| Crystal | System | Functional | Remark | Result |
|---|---|---|---|---|
| subsurface interstitial N under the Si/Ti-terminated Ti5Si3(0001) surface | the most weakly bound atom of an adsorbed layer of 10.4 N atoms/nm² (5 per cell), with the others left on the surface, most stable site 2.15 to 4.3 Å deep | rev-vdW-DF2 | metastable, as a structure with one of the layer's atoms under the surface lies lower | signed vertical distance of N above the clean slab's top atoms -3.88 angstrom; closest nitrogen–titanium contact distance 2.09 angstrom; distance d_N–N to the nearest neighbouring N of the overlayer 5.09 angstrom; Bader charge on N -1.70 e |
| transition-state structure for N diffusing into PtSi(011) (Si termination) | axes b < a < c, 1.3 N atoms/nm², between its most stable site on the surface and that up to 2.37 Å deep | rev-vdW-DF2 | the saddle leads to a state with a displaced host atom | signed vertical distance of N above the clean slab's top atoms -1.39 angstrom; closest nitrogen–silicon contact distance 1.70 angstrom; Bader charge on N -1.77 e |